Computed values

DFT (PBEsol) predicts that Ca2MgNi2 [#71] has a bulk modulus B of 52 GPa. In experiments on Pt3In (Pm-3m), a = 3.99 Å (Cu3Au type). DFT (r2SCAN) predicts that L12 Pt3In [Pm-3m] has a cell length a of 4.014 angstrom. DFT-LDA gives Sb_As[0] (site 3 of 3) in Al7As3Sb4 [#160] (42-atom supercell, referenced to the pure elements) (remark: doubtful: it includes the strain energy of another functional's geometry) an energy of formation of 0.3 eV. PET-OMAD-S (machine-learned potential) gives a neutral Ir vacancy in Ca3Ir2Ga [R-3c] (24-atom cell, from the pure elements) an energy of formation of 1.1 eV.